1. a-SiO2 surface, F surface density 4.1 nm⁻², etch step (*O)SiF3 + Cl(g) → *O• + SiClF3(g) (Cl• breaking the last Si-O back bond, from the Si side; once the site has reacted with 1 HF), 1.45 nm² cell, Si site starting with 1.56, 1.56 and 1.57 Å bonds to F and one 1.60 Å bond to O: r²SCAN+rVV10 (remark: one patch of a glass that a learned potential made; one site of one small amorphous model; the surface is metastable, as it has a lower form) Bader charge of the reacting O atom at the transition state -1.10 e, Bader charge of the reacting Si atom at the transition state 3.33 e, Bader charge of the reacting Cl atom at the transition state -0.51 e